Calculated properties

| crystal | space group | system | method | remark | net spin moment of the cell [μB] | largest spin moment on one atom [μB] |
|---|---|---|---|---|---|---|
| ordered Mg0.5Cd0.25Zn0.25O | P4/mmm, tetragonal | N on the O site (N_{O}) (next to 2 Cd and 4 Mg), 1 in every 16 substituted | PBE+D3(BJ) | doubtful | 0.363 | 0.130 |
| ordered GaTe0.25Se0.75 | P3m1, trigonal | neutral Ga-on-Te antisite (Ga_{Te}), supercell of 32 atoms | PBE+D3(BJ) | doubtful: the moment doesn't fit the electron count, so bands are partly filled on this k-mesh | 0.894 | 0.069 |